DFT results

r2SCAN+rVV10 run on (10-10) face of GaN with one F adsorbed on each topmost Ga site and one H on each topmost N site, etch step *Ga + *NH + HCl(g) + H2O(g) → *Ga-Cl + *NH-H + H2O(g) (HCl splitting its H-Cl bond over Ga and NH, with H2O as the proton's relay), 0.99 nm² supercell finished: Ga-Cl distance at the transition state (a bond that the reaction forms) = 2.39 Å, O-H distance at the transition state (a bond that the reaction forms) = 0.97 Å, N-H distance at the transition state (a bond that the reaction forms) = 1.19 Å, Cl-H distance at the transition state (a bond that the reaction breaks) = 2.46 Å, O-H distance at the transition state (a bond that the reaction breaks) = 1.40 Å, lower bound on the transition state's imaginary frequency = 360 cm-1